First-principles data

Hf adatom on Co(0001)
functional: RPBE
d(ad–Co), shortest, most stable site: 2.38 Å
vertical distance above the outermost atom of the clean surface, at the minimum-energy site: 1.83 Å
Bader charge in the most favourable adsorption site: 0.98 e
absolute Hirshfeld spin moment of the adatom at its most stable site: 0.59 Bohr magnetons
hcp−fcc hollow-site energy difference: -0.176 eV